DFT results

Formula, Space group, Method, Remark, Mixing energy relative to LuGaO3 and ScGaO3 in the P63/mmc structure [meV atom⁻¹]
LuScGa2O6, "P-3m1, #164", MACE-MPA-0 (machine-learned potential), doubtful: the cell and its end members may not have kept one structure, 5.878